formula	symmetry	case	theory	remark	electron affinity (EA) [eV]
Ga5N2P2Sb	R3m	(11-20) slab, film 3.6 angstroms in thickness	GGA-PBEsol	-	3.6
InHBr	C2/m	(110) slab, film 12.7 angstroms in thickness	sX-LDA	doubtful: the cells may differ in a second way, such as a distortion that only some of them made, so their differences needn't come from the stated change	3.3